Computed values

Within hybrid DFT (HSE06), Ga4B3Sb7 (R3) is found to have a formation energy per atom of 0.09 eV/atom. Within DFT (r2SCAN), InTlH6 (#225) is found to have a formation energy per atom of 0.44 eV/atom. Within RPA@r²SCAN, L12-ordered AgCu3 (remark: doubtful: it includes the strain energy of another functional's geometry) is found to have a formation energy per atom of 0.08 eV/atom. Fe2Pt3Cu2 (#12) was studied in optPBE-vdW (remark: doubtful: it includes the strain energy of another functional's geometry), where its formation energy per atom equals -0.09 eV/atom. Within rev-vdW-DF2, Sb3AsSe3 (#166) is found to have a formation energy per atom of -0.19 eV/atom. HfRu5Si4 (#123) was studied in DFT (r2SCAN), where its formation energy per atom equals -0.65 eV/atom. Within DFT (PBEsol), HfPtGe (#189) is found to have a formation energy per atom of -0.92 eV/atom. Within DFT (PBEsol), MgAu5Sn (#123) is found to have a formation energy per atom of -0.24 eV/atom. LaSeI (#62) was studied in hybrid DFT (HSE06), where its formation energy per atom equals -2.01 eV/atom. In2SnP (#194) was studied in MACE-MPA-0 (machine-learned potential), where its formation energy per atom equals 0.01 eV/atom. Within DFT (PBEsol), ZrFeCo (#74) (remark: doubtful: it relaxed to a cell whose proportions differ from the given one's by over 8%) is found to have a formation energy per atom of -0.33 eV/atom. Within r²SCAN-L, WCoNi6 (#123) (remark: doubtful: it includes the strain energy of another functional's geometry) is found to have a formation energy per atom of 0.02 eV/atom. Cr6WSi (#200) was studied in RPA@r²SCAN, where its formation energy per atom equals 0.02 eV/atom. Within hybrid DFT (HSE06), NbRh4Al (#216) is found to have a formation energy per atom of -0.35 eV/atom. Within PET-OMat-S+D3(BJ) (machine-learned potential), Sb8SeS5Te6 (Pm) is found to have a formation energy per atom of -0.24 eV/atom. Within MACE-MPA-0+D3(BJ) (machine-learned potential), Ca3ScNP2 (#71) is found to have a formation energy per atom of -1.33 eV/atom. Hf5Se4 (#87) was studied in PET-OMat-S (machine-learned potential), where its formation energy per atom equals -0.95 eV/atom. Zr2PtNiSi2 (R3m) was studied in WC (remark: doubtful: it includes the strain energy of another functional's geometry), where its formation energy per atom equals -0.94 eV/atom. Within vdW-DF-C09, Mg2Zn3SSe4 (#160) (remark: doubtful: it includes the strain energy of another functional's geometry) is found to have a formation energy per atom of -0.92 eV/atom. Within OFR2, Ni3Pd2CuSn2 (#6) (remark: doubtful: it includes the strain energy of another functional's geometry) is found to have a formation energy per atom of -0.21 eV/atom. Ti3AsO2 (#164) was studied in RPA@r²SCAN, where its formation energy per atom equals -1.80 eV/atom. Within DFT (LDA), SnGe5Se6 (#10) (remark: doubtful: it includes the strain energy of another functional's geometry) is found to have a formation energy per atom of -0.29 eV/atom. Ba2AlNbO6 (#225) was studied in vdW-DF2, where its formation energy per atom equals -3.33 eV/atom. NbIr3 (#194) was studied in PET-OMAD-S (machine-learned potential), where its formation energy per atom equals -0.63 eV/atom.